Computed values

A (100)-oriented surface of Al$_{4}$Cu$_{3}$ (space group No. 12) (13.1 Å film) was studied in EAM (force field), where its surface energy equals 1.2 J/m².
A (11$\bar{2}$0)-oriented surface of H-phase AlTi$_{2}$C (7.7 Å film) was studied in WC (remark: doubtful: it includes the strain energy of another functional's geometry), where its surface energy equals 2.7 J/m².
A (10$\bar{1}$0)-oriented surface of hexagonal GaInO$_{3}$ (space group No. 194) (8.6 Å film) was studied in DFT-PBE (remark: doubtful: it includes the strain energy of another functional's geometry), where its surface energy equals 0.9 J/m².
Within DFT-PBE, a (010)-oriented surface of NiSi (space group No. 59) (8.2 Å film) is found to have a surface energy of 1.6 J/m².
A (0001)-oriented surface of InC (space group No. 194) (5.0 Å film) was studied in revPBE+D3(BJ) (remark: doubtful: it includes the strain energy of another functional's geometry), where its surface energy equals 0.7 J/m².
A (10$\bar{1}$0)-oriented surface of ordered Sc$_{0.5}$In$_{0.5}$N (space group No. 166) (3.8 Å film) was studied in DFT-PBE (remark: doubtful: it includes the strain energy of another functional's geometry), where its surface energy equals 1.6 J/m².
Within DFT-PBEsol, a (001)-oriented surface of cristobalite-type GeO$_{2}$ (space group No. 92) (10.8 Å film) is found to have a surface energy of 1.5 J/m².
A (110)-oriented surface of NbCrO$_{4}$ (space group No. 109) (7.0 Å film) was studied in DFT-PBE, where its surface energy equals 0.9 J/m².
The (010) surface of LaBa2TaO6 (space group C2/m) (6.1 Å film) was studied in PW91 (remark: doubtful: it includes the strain energy of another functional's geometry), where its surface energy equals 1.0 J/m².
A (001)-oriented surface of R-MnO$_{2}$ (7.0 Å film) was studied in PW91 (remark: not the ground state; doubtful: it includes the strain energy of another functional's geometry), where its surface energy equals 0.7 J/m².
The (0001) surface of hcp Pd (space group P63/mmc) (9.3 Å film) was studied in MEAM (force field), where its surface energy equals 1.4 J/m². In the lab, Pd (fcc, Fm-3m) shows a mean surface energy of 2.1 J/m².
Within PET-OMAD-S (machine-learned potential), a (100)-oriented surface of Ag$_{3}$Mg (space group No. 139) (4.1 Å film) is found to have a surface energy of 1.1 J/m².
A (0001)-oriented surface of In$_{3}$Ni$_{2}$ (space group No. 164) (10.7 Å film) was studied in DFT-PBE, where its surface energy equals 1.0 J/m².
A (001)-oriented surface of rock-salt HfN (space group No. 225) (6.8 Å film) was studied in DFT-PBE, where its surface energy equals 1.5 J/m².
Within PET-OMat-S (machine-learned potential), a (11$\bar{2}$0)-oriented surface of VSe (space group No. 194) (7.3 Å film) (remark: not the ground state) is found to have a surface energy of 0.7 J/m².
Within AM05, a (11$\bar{2}$0)-oriented surface of TaAlCSi (space group No. 160) (9.1 Å film) (remark: doubtful: it includes the strain energy of another functional's geometry) is found to have a surface energy of 2.2 J/m².
Within DFT-PBE, a (100)-oriented surface of orthorhombic PtGe (5.7 Å film) (remark: doubtful: it includes the strain energy of another functional's geometry) is found to have a surface energy of 1.2 J/m².
A (0001)-oriented surface of In$_{3}$Ag$_{2}$ (space group No. 164) (17.5 Å film) was studied in DFT (LDA) (remark: doubtful: it includes the strain energy of another functional's geometry), where its surface energy equals 0.6 J/m².
A (11$\bar{2}$0)-oriented surface of ordered MnSe$_{0.5}$Te$_{0.5}$ (space group No. 160) (6.3 Å film) was studied in DFT-PBEsol (remark: not the ground state), where its surface energy equals 0.4 J/m².
A (111)-oriented surface of L12 Pt$_{3}$Mn (space group No. 221) (11.2 Å film) was studied in DFT-PBEsol, where its surface energy equals 2.0 J/m².
The (11-20) surface of Cd2SSe (space group R-3m) (4.0 Å film) was studied in PW91, where its surface energy equals 0.4 J/m².
A (100)-oriented surface of LaSi$_{2}$NbO$_{8}$ (space group No. 119) (3.4 Å film) was studied in DFT-PBE (remark: doubtful: it includes the strain energy of another functional's geometry), where its surface energy equals 0.7 J/m².
A (001)-oriented surface of NbLaO$_{4}$ (space group No. 88) (5.9 Å film) was studied in PET-MAD-S 1.6 (machine-learned potential), where its surface energy equals 0.8 J/m².
Within DFT-PBEsol, a (010)-oriented surface of TiZr$_{2}$HfN$_{2}$ (space group No. 38) (15.2 Å film) is found to have a surface energy of 2.4 J/m².
A (001)-oriented surface of cotunnite-type SrH$_{2}$ (space group No. 62) (10.8 Å film) was studied in optB88-vdW (remark: doubtful: it includes the strain energy of another functional's geometry), where its surface energy equals 0.7 J/m².
The (001) surface of S (space group Pm-3m) (20.3 Å film) was studied in DFT-PBEsol (remark: doubtful: the cells may differ in a second way, such as a distortion that only some of them made, so their differences needn't come from the stated change), where its surface energy equals 0.1 J/m².
Within DFT-PBEsol, the (110) surface of HfOs (space group Pm-3m) (9.1 Å film) is found to have a surface energy of 2.8 J/m².
Within PET-MAD-S 1.6 (machine-learned potential), a (100)-oriented surface of AlGa$_{2}$AsSb$_{2}$ (space group No. 44) (6.4 Å film) is found to have a surface energy of 0.7 J/m².
Within revTPSS, a (100)-oriented surface of ZnBaOS (space group No. 63) (7.8 Å film) (remark: doubtful: it includes the strain energy of another functional's geometry) is found to have a surface energy of 0.7 J/m².
A (11$\bar{2}$0)-oriented surface of CoPdOSe (space group No. 160) (9.5 Å film) was studied in MACE-MPA-0 (machine-learned potential), where its surface energy equals 0.3 J/m².
A (0001)-oriented surface of Zr$_{3}$N$_{2}$ (space group No. 167) (10.5 Å film) was studied in PET-OMat-S (machine-learned potential), where its surface energy equals 2.2 J/m².
Within PET-OMAD-S (machine-learned potential), a (10$\bar{1}$0)-oriented surface of NbTa$_{2}$N$_{3}$ (space group No. 189) (4.4 Å film) is found to have a surface energy of 3.1 J/m².